Calculated properties

Ba4Re6O19 in I23 | r²SCAN | unscreened plasma frequency 1.63 eV | rms Fermi velocity ⟨v_F²⟩^(1/2) 2.07 ×10⁵ m/s | figure of merit ρ_0λ 42.3 ×10⁻¹⁶ Ω m²
barium nickel germanide BaNi₅Ge₂ in Immm, No. 71 | r²SCAN | unscreened plasma frequency 3.34 eV | rms Fermi velocity ⟨v_F²⟩^(1/2) 3.28 ×10⁵ m/s | figure of merit ρ_0λ 15.7 ×10⁻¹⁶ Ω m² | minimum plasma energy ħω_p 2.89 eV | maximum plasma energy ħω_p 3.84 eV | ρλ along the most favorable axis 13.5 ×10⁻¹⁶ Ω m²
Cu₆GeS₈Ta in P6₃mc, No. 186 | r²SCAN | unscreened plasma frequency 1.53 eV | rms Fermi velocity ⟨v_F²⟩^(1/2) 1.99 ×10⁵ m/s | figure of merit ρ_0λ 42.7 ×10⁻¹⁶ Ω m² | minimum plasma energy ħω_p 1.27 eV | maximum plasma energy ħω_p 1.65 eV | ρλ along the most favorable axis 36.8 ×10⁻¹⁶ Ω m²
barium tin antimonide BaSn₂Sb₂ in I4/mmm, No. 139 | r²SCAN+rVV10 | unscreened plasma frequency 4.98 eV | rms Fermi velocity ⟨v_F²⟩^(1/2) 8.01 ×10⁵ m/s | figure of merit ρ_0λ 17.6 ×10⁻¹⁶ Ω m² | minimum plasma energy ħω_p 1.53 eV | maximum plasma energy ħω_p 6.01 eV | ρλ along the most favorable axis 12.4 ×10⁻¹⁶ Ω m²
Zr3Ni2Ge4 in C2/m | r²SCAN | unscreened plasma frequency 2.78 eV | rms Fermi velocity ⟨v_F²⟩^(1/2) 3.16 ×10⁵ m/s | figure of merit ρ_0λ 21.6 ×10⁻¹⁶ Ω m² | minimum plasma energy ħω_p 2.52 eV | maximum plasma energy ħω_p 3.15 eV | ρλ along the most favorable axis 17.1 ×10⁻¹⁶ Ω m²
LaRhZn₂ intermetallic in Pmmn, No. 59 | r²SCAN | unscreened plasma frequency 3.61 eV | rms Fermi velocity ⟨v_F²⟩^(1/2) 4.85 ×10⁵ m/s | figure of merit ρ_0λ 20.3 ×10⁻¹⁶ Ω m² | minimum plasma energy ħω_p 2.54 eV | maximum plasma energy ħω_p 4.60 eV | ρλ along the most favorable axis 13.5 ×10⁻¹⁶ Ω m²
CrRuIr₂ intermetallic in Pmm2, No. 25 | r²SCAN | unscreened plasma frequency 5.29 eV | rms Fermi velocity ⟨v_F²⟩^(1/2) 5.14 ×10⁵ m/s | figure of merit ρ_0λ 9.57 ×10⁻¹⁶ Ω m² | minimum plasma energy ħω_p 4.29 eV | maximum plasma energy ħω_p 5.80 eV | ρλ along the most favorable axis 8.17 ×10⁻¹⁶ Ω m²
Sc₂Au₈Ga intermetallic in Immm, No. 71 | r²SCAN | unscreened plasma frequency 4.55 eV | rms Fermi velocity ⟨v_F²⟩^(1/2) 7.44 ×10⁵ m/s | figure of merit ρ_0λ 18.7 ×10⁻¹⁶ Ω m² | minimum plasma energy ħω_p 3.06 eV | maximum plasma energy ħω_p 5.34 eV | ρλ along the most favorable axis 13.7 ×10⁻¹⁶ Ω m²